Calculated properties

Compound  System  Theory  Remark  Result
N dangling bond (backed by two Si) near the interface of Si₃N₄ on the polar faces of Al₀.₂₅Ga₀.₇₅N  2.4 Å into the amorphous Si3N4 from interface 2, the N face, (000-1), of Al0.25Ga0.75N against Si3N4, total charge 0, reaction: N• + H2 → N-H + H  HISS  one path at one site in one model; the released atom ends up bonded, not free; not checked against measurements  energy of the initial state relative to the neutral dangling bond alone and H2 in the gas 0.31 eV; energy of the transition state relative to the neutral dangling bond alone and H2 in the gas 1.35 eV; reaction energy from separated reactants to separated products 0.23 eV
dangling bond of C3≡Si• type near the SiO₂/4H-SiC(11̄00) interface  0.2 Å into the 4H-SiC from interface 1, total charge 0, reaction: Si• + H2 → Si-H + H  HSE06  one path at one site in one model; this method missed its lab check  energy of the initial state relative to the neutral dangling bond alone and H2 in the gas 0.03 eV; reaction energy from separated reactants to separated products 0.67 eV
N3≡Ga• dangling bond near the SiO₂/GaN(11̄00) interface  0.7 Å into the GaN from interface 1, total charge 0, reaction: Ga• + H2 → Ga-H + H  RPBE  one path at one site in one model; not checked against measurements  energy of the initial state relative to the neutral dangling bond alone and H2 in the gas 0.81 eV; reaction energy from separated reactants to separated products 1.58 eV
SiO₂/Si(001) (model 3)  Si dangling bond (backed by three Si, a model of the Pb1 centre) near the interface, 1.0 Å into the Si from interface 1, total charge 0, reaction: Si• + H2 → Si-H + H  r2SCAN+rVV10  one path at one site in one model; the same calculation in HSE06 missed its lab check  energy of the initial state relative to the neutral dangling bond alone and H2 in the gas 0.02 eV; energy of the transition state relative to the neutral dangling bond alone and H2 in the gas 1.24 eV; energy of the final state relative to the neutral dangling bond alone and H2 in the gas 1.17 eV; reaction energy from separated reactants to separated products 1.32 eV
Si dangling bond (backed by three Si) near the interface of HfO2/SiO2 on Si(001) (model 2)  0.6 Å into the Si from interface 1, the upper (001) face of Si against SiO2, total charge 0, reaction: Si• + H2 → Si-H + H  LC-ωPBE  one path at one site in one model; the same calculation in HSE06 missed its lab check  energy of the initial state relative to the neutral dangling bond alone and H2 in the gas 0.01 eV; energy of the transition state relative to the neutral dangling bond alone and H2 in the gas 1.07 eV; reaction energy from separated reactants to separated products 0.95 eV
SiO₂/Si₀.₇₅Ge₀.₂₅(001) strained to Si  Si dangling bond (backed by two Si and one Ge, a model of the Pb1 centre) near the interface, 1.0 Å into the Si0.75Ge0.25 from interface 1, total charge 0, reaction: Si• + H2 → Si-H + H  r2SCAN+rVV10  one path at one site in one model; the same calculation in HSE06 missed its lab check  energy of the initial state relative to the neutral dangling bond alone and H2 in the gas 0.02 eV; energy of the transition state relative to the neutral dangling bond alone and H2 in the gas 1.24 eV; energy of the final state relative to the neutral dangling bond alone and H2 in the gas 1.16 eV; reaction energy from separated reactants to separated products 1.31 eV